DFT results

the (100) NbRh₈ surface (space group I4/mmm) (8.1 Å thick film) was studied in r2SCAN+SOC, where its work function equals 4.38 eV. Within hybrid DFT (HSE06), a neutral O interstitial in Na2LiCoH6 (space group P-3m1) (60-atom cell) is found to have a calculated widest gap near the Fermi level of 4.020 eV and a calculated gap between filled and empty levels of 4.020 eV. An As_Te center (6-fold site) in Y₃In₃ZrTe₈ (space group R-3m) (x_As = 12.5%) was studied in SG4, where its calculated gap between filled and empty levels equals 0.000 eV. As measured, GeSb4Te7 (amorphous) has an optical gap of 0.5 eV (film, optical transmission). Within hybrid DFT (HSE06), Ru substituting for Ge in hexagonal GeSb4Te7 (space group P-3m1) (1 in 4) is found to have a calculated widest gap near the Fermi level of 0.496 eV and a calculated gap between filled and empty levels of 0.496 eV.